Simulation summary

| Crystal | Case | Functional | Cu-O distance in the transition state (breaking bond) [Å] | O-H distance in the transition state (forming bond) [Å] | Magnitude of the transition state's imaginary frequency (rigid slab) [cm-1] | Net Bader charge on the adsorbate in the transition state [e] | Zero-point correction to the forward barrier [eV] |
|---|---|---|---|---|---|---|---|
| reaction Cu(acac)* + H* → Cu* + Hacac* on Al-terminated θ-CuAl2(001) | Hacac: acetylacetone (enol), acac: acetylacetonate | rev-vdW-DF2 | 2.64 | 1.27 | 1247 | -3.19 | -0.05 |